Computed values

monoclinic GeNb₂O₆ (space group C2/c) by DFT-HSE06 → computed bandgap 2.73 eV
monoclinic Ca₂AsPO₇ (space group Cm) by DFT-HSE06 → computed bandgap 6.22 eV
tetragonal CH₁₄CoN₁₁O₇ (space group I4₁md) by DFT-HSE06 → computed bandgap 3.60 eV
trigonal CaMg₅Bi₄ (space group P-3m1) by r2SCAN+rVV10 → computed bandgap 0.51 eV
orthorhombic BaCu₂HfSe₄ (space group I222) by r2SCAN+rVV10 → computed bandgap 1.38 eV
triclinic C₁₃H₁₃N₅O (space group P-1) by DFT-HSE06 → computed bandgap 4.25 eV
monoclinic manganese chromate (MnCrO₄) (space group C2/m) by DFT-HSE06 → computed bandgap 2.23 eV
triclinic C₂H₆KO₁₀P₂V₂ (space group P-1) by DFT-HSE06 → computed bandgap 3.51 eV
monoclinic ZnNpF₆·3H₂O (space group C2/c) by r2SCAN+U → computed bandgap 2.35 eV
tetragonal Cu₂MgO₄ (space group I4₁/a) by DFT-HSE06 → computed bandgap 2.12 eV
trigonal LaInTeO₆ (space group P-31c) by GW (G0W0 from r2SCAN) → computed bandgap 5.40 eV
tetragonal Cs₂TeBr₂F₄ (space group I4/mmm) by DFT-HSE06 → computed bandgap 3.23 eV
HfTi3C2Sb2 (space group P3m1) by DFT-r2SCAN → computed bandgap 0.00 eV
Ba2Pt6AlP (space group R-3m) by DFT-r2SCAN → computed bandgap 0.00 eV
tetragonal ZrNiP₂ (space group P4/nmm) by DFT-HSE06 → computed bandgap 0.00 eV
tetragonal Tl₂InPaF₈ (space group I-4m2) by DFT-r2SCAN → computed bandgap 2.59 eV